Simulation summary

formula, space group, functional, remark, effective mass of electrons [m0]
Na2CdPbS2Se2, Fmm2, PBEsol, doubtful: the gap is so narrow that the bands may be inverted, 0.16
CdHg2In3Sb3O3, Cm, r2SCAN, -, 0.11
CsScTe2, R-3m, LAK, -, 0.56
BeHgS2, I-42d, HSE06, -, 0.25
CaMg2As2O8, P-3, r²SCAN+rVV10, -, 0.47
AgCdGaSe3, Cm, r2SCAN, doubtful: the gap is so narrow that the bands may be inverted, 0.07
Li2NaAuO, P4/mmm, PBEsol, doubtful, 0.29
Li2MgZnSb2, P-4m2, r2SCAN, doubtful, 0.16